{"formula": "GB diffusion of F in the Σ5 (310)[001] symmetric tilt GB of fcc Ir", "xc": "RPBE", "remark": "the same calculation in r2SCAN missed its lab check", "energy of the substitutional F above the most stable state of F there [eV]": 0.00, "energy of the pair of substitutional F and a vacancy on Ir sites above the most stable state of F there [eV]": 0.80, "energy of the interstitial F above the most stable state of F there [eV]": 0.18}